First-principles data

[DFT-r2SCAN] ordered Y₃In₀.₂₅Ga₁.₇₅ (space group I4/mcm): mean Bader atomic volume of yttrium = 18.6 Å³, mean Bader atomic volume of indium = 46.3 Å³, mean Bader atomic volume of gallium = 34.7 Å³
[r2SCAN+rVV10] CsAsS₂ (space group C2/c): mean Bader atomic volume of cesium = 40.2 Å³, mean Bader atomic volume of arsenic = 24.3 Å³, mean Bader atomic volume of sulfur = 32.9 Å³
[r2SCAN+rVV10] Rb3Na2TlBi2 (space group P3m1): mean Bader atomic volume of rubidium = 33.2 Å³, mean Bader atomic volume of sodium = 13.7 Å³, mean Bader atomic volume of thallium = 45.3 Å³, mean Bader atomic volume of bismuth = 72.0 Å³
[DFT-r2SCAN] SmNi2As2 (space group I4/mmm): mean Bader atomic volume of samarium = 18.0 Å³, mean Bader atomic volume of nickel = 12.6 Å³, mean Bader atomic volume of arsenic = 19.1 Å³
[r2SCAN+rVV10] BaAu₂Se₂ (space group I4₁/amd): mean Bader atomic volume of barium = 27.1 Å³, mean Bader atomic volume of gold = 29.3 Å³, mean Bader atomic volume of selenium = 29.5 Å³
[DFT-r2SCAN] CaY5Ru4 (space group P4/mmm): mean Bader atomic volume of calcium = 21.9 Å³, mean Bader atomic volume of yttrium = 18.1 Å³, mean Bader atomic volume of ruthenium = 27.4 Å³
[DFT-r2SCAN] KCd₂AtO₆ (space group R3): mean Bader atomic volume of potassium = 17.6 Å³, mean Bader atomic volume of cadmium = 15.8 Å³, mean Bader atomic volume of astatine = 11.7 Å³, mean Bader atomic volume of oxygen = 15.1 Å³
[r2SCAN+U] LuFeO3 (space group P63cm): mean Bader atomic volume of lutetium = 11.4 Å³, mean Bader atomic volume of iron = 8.9 Å³, mean Bader atomic volume of oxygen = 13.3 Å³
[DFT-r2SCAN] Y5Mg4Cu (space group P4/mmm): mean Bader atomic volume of yttrium = 22.3 Å³, mean Bader atomic volume of magnesium = 30.0 Å³, mean Bader atomic volume of copper = 30.3 Å³
[DFT-r2SCAN] V₂WRu (space group Fm3̄m): mean Bader atomic volume of vanadium = 9.6 Å³, mean Bader atomic volume of tungsten = 18.1 Å³, mean Bader atomic volume of ruthenium = 18.1 Å³
[DFT-r2SCAN] CaCu₆Zn₆ (space group Immm): mean Bader atomic volume of calcium = 12.8 Å³, mean Bader atomic volume of copper = 13.7 Å³, mean Bader atomic volume of zinc = 14.5 Å³
[DFT-r2SCAN] C36 Laves phase HfZn₂: mean Bader atomic volume of hafnium = 16.9 Å³, mean Bader atomic volume of zinc = 15.7 Å³
[DFT-r2SCAN] Sc₄Co₂CuZn (space group R3̄m): mean Bader atomic volume of scandium = 11.4 Å³, mean Bader atomic volume of cobalt = 22.4 Å³, mean Bader atomic volume of copper = 21.5 Å³, mean Bader atomic volume of zinc = 21.7 Å³
[DFT-r2SCAN] TiVMoCo (space group F4̄3m): mean Bader atomic volume of titanium = 9.6 Å³, mean Bader atomic volume of vanadium = 10.8 Å³, mean Bader atomic volume of molybdenum = 18.6 Å³, mean Bader atomic volume of cobalt = 15.3 Å³
[DFT-r2SCAN] Ca2Cu3InGa4 (space group P-4m2): mean Bader atomic volume of calcium = 14.2 Å³, mean Bader atomic volume of copper = 18.2 Å³, mean Bader atomic volume of indium = 22.8 Å³, mean Bader atomic volume of gallium = 20.1 Å³
[DFT-r2SCAN] La5ZnPb3 (space group P63/mcm): mean Bader atomic volume of lanthanum = 26.9 Å³, mean Bader atomic volume of zinc = 26.9 Å³, mean Bader atomic volume of lead = 43.4 Å³